crystal	theory	remark	electron barrier height [eV]	hole barrier height [eV]	experiment
cubic PdCu₃ (111)/cubic C (111) stack, fit 4	r2SCAN+rVV10 with HSE06 band edges	this method failed a lab check: a barrier's change between two metals on one substrate	4.22	1.09	-
hexagonal AuSn (101̄0)/orthorhombic SrZrO₃ (010) stack	r2SCAN+rVV10 with HSE06 band edges	this method failed a lab check: a barrier's change between two metals on one substrate	1.58	3.72	-
hexagonal C (0001)/trigonal SnS₂ (0001) stack	r2SCAN+rVV10 with HSE06 band edges	this method failed a lab check: a barrier's change between two metals on one substrate	0.257	2.03	-
hexagonal Ti (0001)/orthorhombic PbBr₂ (001) stack	r2SCAN+rVV10 with HSE06 band edges	this method failed a lab check: a barrier's change between two metals on one substrate	0.577	2.94	-
cubic Nb₃Ge (100)/anti-Ruddlesden-Popper Ca₄P₂O (001) stack	r2SCAN+rVV10 with HSE06 band edges	this method failed a lab check: a barrier's change between two metals on one substrate	0.285	1.75	-
Re on ZnS(001)	r2SCAN with HSE06 band edges	this method failed a lab check: a barrier's change between two contacts on one III–V crystal; this method failed a lab check: a barrier's change between two nitrides or other such compounds on Si or Ge	1.53	1.83	-
fcc Al (111)/cubic ZnS (111)A stack, fit 2	r2SCAN+rVV10 with HSE06 band edges	this method failed a lab check: a barrier's change between two metals on one substrate	1.46	1.94	Al on ZnS: Schottky barrier for electrons = 0.8 eV (300 K, vacuum cleaved, photoresponse)
Fm-3m Cu(100) on I4/mmm SnF4(001)	r2SCAN+rVV10 with HSE06 band edges	this method failed a lab check: a barrier's change between two metals on one substrate	-0.00753	5.55	-